Calculated properties

compound & space group & theory & result \\
\hline
rhombohedral yttrium indium selenide (YInSe$_3$) & R3c & DFT-r2SCAN & total (electronic + ionic) dielectric constant 21.0 \\
tetragonal CaCu$_2$NSi$_2$ & I4/mmm & DFT-PBEsol & cell volume per atom 14.5 Å³/atom \\